Computed values

Within DFT-HSE06, Be1 Cd3 Te4 (P-43m, no. 215) is found to have a volume per atom of 31.6 Å^3/atom.

Mg2 Ru1 Sn1 (P6<sub>3</sub>/mmc, no. 194) was studied in r²SCAN+SOC (remark: doubtful: it includes the strain energy of another functional's geometry), where its ΔH<sub>f</sub> equals -0.18 eV atom⁻¹.

Within TASK, a Pd substitutional on Fe in Co2 Fe1 Si1 (Fm-3m, no. 225) (1-in-8 replacement) is found to have a density of states N(E) averaged over approximately E<sub>F</sub> ± 0.4 eV of 0.281 states/eV per atom, a spin polarization near E<sub>F</sub> of -1.06 % and a maximum atom-resolved spin moment of 3.113 Bohr magnetons.

Within DFT-r2SCAN, Ag5 Sn1 (C2/m, no. 12) is found to have a density of states N(E) averaged over approximately E<sub>F</sub> ± 0.4 eV of 0.254 states/eV per atom.